Simulation summary

[r2SCAN] Ti6GeSi2 [#189]: 3d-projected electron count per Ti site in the occupied bands = 3.0, mean energy of the filled titanium 3d states measured from the Fermi level = -1.40 eV, 4s-projected electron count per Ge site in the occupied bands = 1.3, mean energy of the filled germanium 4s states measured from the Fermi level = -9.24 eV, 4p-projected electron count per Ge site in the occupied bands = 3.3, mean energy of the filled germanium 4p states measured from the Fermi level = -3.05 eV